1. orthorhombic AlCuTeSe (space group I212121): r²SCAN principal EFG component V_zz at the Cu site 0.70 ×10²¹ V/m², asymmetry parameter of the electric field gradient at Cu 0.36, absolute value of the nuclear quadrupole coupling constant of copper 3.72 MHz, highest Cu NQR frequency 1.90 MHz, principal EFG component V_zz at the Al site 0.169 ×10²¹ V/m², asymmetry parameter of the electric field gradient at Al 0.88
2. HgGeTeO6 (space group P312): r²SCAN V/N 12 Å^3/atom
3. tetragonal Cu3NiLa2As4 (space group P-4m2): r²SCAN absolute value of the nuclear quadrupole coupling constant of nickel 2.59 MHz, highest Ni NQR frequency 1.30 MHz
4. Sr5Pd2Au (space group I4/mcm): r²SCAN shear modulus G 11.7 GPa, Young modulus 31.1 GPa, Poisson's ratio 0.34, ρ 5.51 g/cm3, hydrostatic bulk modulus 31.6 GPa, Ranganathan–Ostoja-Starzewski anisotropy index 0.43
5. monoclinic ThWO7Te (space group P21/c): r²SCAN ∂E_g/∂p -54.6 meV/GPa, calculated band gap volume deformation potential 5.44 eV, calculated logarithmic volume derivative of the minimum direct bandgap 5.44 eV, hydrostatic bulk modulus 99.7 GPa
6. FrBrCl3 (space group P1): r²SCAN+rVV10 average QTAIM atomic volume of Fr 42.4 Å3, average QTAIM atomic volume of Br 32.6 Å3, average QTAIM atomic volume of Cl 31.6 Å3
7. MnPd3In2 (space group Cmmm): r²SCAN V/N 17 Å^3/atom
8. orthorhombic Al3YCaO7 (space group Cmm2): r²SCAN ⟨q_Bader⟩(Ca) 1.65 e, ⟨q_Bader⟩(Y) 2.30 e, ⟨q_Bader⟩(Al) 2.55 e, ⟨q_Bader⟩(O) -1.66 e
9. LaPtZnAl2 (space group P4/nmm): r²SCAN density of states at the Fermi energy including spin-orbit interaction 0.48 per eV per atom, cohesion energy calculated with SO coupling 4.40 eV per atom
10. tetragonal In8Ni3Mg4 (space group P-4m2): r²SCAN shortest Ni–In distance 2.57 Å, shortest Mg–Ni distance 2.71 Å, distance between nearest indium atoms 3.09 Å
11. tetragonal IrRuGdSi2 (space group I-4m2): r²SCAN density of states at the Fermi energy including spin-orbit interaction 0.32 per eV per atom
12. tetragonal BiGaNi2Ti2 (space group I-42d): r²SCAN m_h* (ab plane) 1.4 mₑ, hole effective mass along [001] 1.3 mₑ
13. orthorhombic MnCe2N3 (space group Immm): r²SCAN principal EFG component V_zz at the Mn site -5.51 ×10²¹ V/m², asymmetry parameter of the electric field gradient at Mn 0.74, absolute value of the nuclear quadrupole coupling constant of manganese 44.0 MHz, highest Mn NQR frequency 12.1 MHz
14. monoclinic Sn2Cd2SbP3 (space group C2): r²SCAN with spin–orbit coupling valence-band Δ_SO 0.25 eV, VB spin splitting 13 meV, α (VB spin splitting) 0.94 eV Å, conduction band spin-splitting energy 8 meV, coefficient α of the linear-in-k spin splitting in the conduction band 0.79 eV Å
15. orthorhombic PuAuCsSe3 (space group Cmcm): r²SCAN+rVV10 electron effective mass m* 9.10 mₑ
16. tetragonal USc2O6 (space group P42/mnm): r²SCAN electron occupation of the 3d subshell per scandium atom 1.1, occupied Sc 3d band center relative to the valence band maximum -2.57 eV, electron occupation of the 6d subshell per uranium atom 1.6, occupied U 6d band center relative to the valence band maximum -3.34 eV, electron occupation of the 5f subshell per uranium atom 2.4, occupied U 5f band center relative to the valence band maximum -1.90 eV
17. monoclinic ReCrO4 (space group C2/m): r²SCAN+U electron occupation of the 3d subshell per chromium atom 4.1, normalized first moment of the occupied Cr 3d projected density of states about E_F -3.71 eV, electron occupation of the 5d subshell per rhenium atom 4.4, normalized first moment of the occupied Re 5d projected density of states about E_F -5.52 eV, electron occupation of the 2p subshell per oxygen atom 4.9, normalized first moment of the occupied O 2p projected density of states about E_F -5.43 eV
18. CuAl7 (space group Fm-3m): r²SCAN ⟨q_Bader⟩(Cu) -0.86 e, ⟨q_Bader⟩(Al) 0.12 e
19. monoclinic CuTlRbBr4 (space group P21): r²SCAN+U+rVV10 average QTAIM atomic volume of Rb 27.4 Å3, average QTAIM atomic volume of Tl 32.5 Å3, average QTAIM atomic volume of Cu 14.0 Å3, average QTAIM atomic volume of Br 36.4 Å3
20. triclinic C4H7N8NaO3 (space group P-1): r²SCAN+rVV10 E(VB) − E(VB−1) 0.10 eV
21. tetragonal CrMoW4 (space group P4/mmm): r²SCAN V/N 15 Å^3/atom
22. Rb2KHoF6 (space group Fm-3m): HSE (remark: 4f levels left out) calculated E_g (direct) 8.25 eV
23. tetragonal CuCo2Ge (space group I4/mmm): r²SCAN absolute value of the nuclear quadrupole coupling constant of copper 2.81 MHz, highest Cu NQR frequency 1.41 MHz, principal EFG component V_zz at the Ge site -1.39 ×10²¹ V/m², asymmetry parameter of the electric field gradient at Ge 0.00, absolute value of the nuclear quadrupole coupling constant of germanium 6.57 MHz, highest Ge NQR frequency 1.09 MHz
24. C15 Pt2Er: r²SCAN g(E_F) 0.53 per eV per atom
25. triclinic C10H10CoF6O5 (space group P-1): r²SCAN+rVV10 electron occupation of the 3d subshell per cobalt atom 7.2, occupied Co 3d band center relative to the valence band maximum -1.85 eV, electron occupation of the 1s subshell per hydrogen atom 0.6, occupied H 1s band center relative to the valence band maximum -6.32 eV, electron occupation of the 2p subshell per carbon atom 2.3, occupied C 2p band center relative to the valence band maximum -6.25 eV
26. tetragonal ordered Zr0.8Ti0.2Rh (space group P4/mmm): r²SCAN V/N 17 Å^3/atom
27. cubic zinc(II) oxide (space group F-43m): r²SCAN electron effective mass m* 0.20 mₑ; vs measured: ZnO (phase not stated): electron mass = 0.24 m_e (single crystal, bare mass, magnetic field perpendicular to c, cyclotron resonance)
28. monoclinic VHf2S4 (space group C2/m): r²SCAN 46 component of the elastic stiffness tensor in Voigt notation -3.3 GPa
29. monoclinic InKF3 (space group C2/m): r²SCAN energy above the convex hull 23 meV atom⁻¹, E_coh 3.92 eV per atom, ρ 3.79 g/cm3
30. C20H16O2 (space group P-1): r²SCAN+rVV10 electron effective mass m* 17.00 mₑ
31. C8H12N2NiO4S2 (space group P21): r²SCAN+rVV10 electron occupation of the 2p subshell per carbon atom 2.6, occupied C 2p band center relative to the valence band maximum -6.36 eV, electron occupation of the 2p subshell per oxygen atom 4.7, occupied O 2p band center relative to the valence band maximum -4.25 eV, electron occupation of the 3p subshell per sulfur atom 4.0, occupied S 3p band center relative to the valence band maximum -2.89 eV
32. tetragonal HgRb2CsH5 (space group I4/mcm): r²SCAN shifted to the HSE06 gap energy at which direct absorption first reaches 1 per micrometre 3.95 eV, calculated excess of the optical onset over the energy gap 0.11 eV, energy at which direct absorption first reaches 10 per micrometre 4.81 eV, α at 589 nm (direct transitions only) 0.00 per μm, ideal PCE at 0.5 μm absorber thickness (direct transitions only) 0.0 %